Simulation summary

[GGA-PBEsol] YNb2Pd9 (P4/mmm), neutral Pd vacancy defect (site 2 of 4), 24-atom cell, from the pure elements: ΔEf = 2.16 eV
[r²SCAN] MnFe6Al5, (010) film, about 12 Å thick ({110} on the underlying cubic axes), with Mg for the outermost Al (remark: doubtful): average DOS within approximately ±0.2 eV of the Fermi level = 0.701 states/eV per atom, spin polarization near EF = -5.95 %, maximum local spin moment = 2.570 μB
[r²SCAN] Mn2InTaO6 (R3), neutral Ta-on-In antisite defect, 40-atom cell, from the pure elements: ΔEf = -0.50 eV
[BLYP] Al2AsN (Cm): electron effective mass = 0.18 mₑ
[r²SCAN] YZnGa5 (P4/mmm), neutral Zn vacancy defect, 28-atom cell, from the pure elements: ΔEf = -0.08 eV
[mBEEF] In2Ga5P6As (P1), Pb substituting for In (next to 2 As and 2 P), 1 in 4 (remark: doubtful: it includes the strain energy of another functional's geometry): energy of substitution = 1.73 eV
[BEEF-vdW] Ti2Ir3Sn2 (R3m) (remark: doubtful: it includes the strain energy of another functional's geometry): heat of formation = -0.54 eV per atom
[DFT-LDA] ordered LaSe0.8S0.2(110) slab (I4/mmm), 6.0 Å film: average DOS within approximately ±0.2 eV of the Fermi level = 0.433 states/eV per atom
[TPSS] Mg2Cd3S4Se(11-20) slab (R3m), 8.2 Å film: CBM depth below vacuum = 3.77 eV
[evGW@r2SCAN] Na2BeGeCl6 (R3): calculated Eg = 7.18 eV
[r²SCAN] La2AgIr3Ge4 (C222): lattice constant a = 6.191 angstrom, cell parameter along the b axis = 6.199 angstrom, c = 10.06 angstrom
[GGA-PBEsol] Ti5MnRh4(110) slab (P4/mmm), 6.3 Å film: work function Φ = 4.41 eV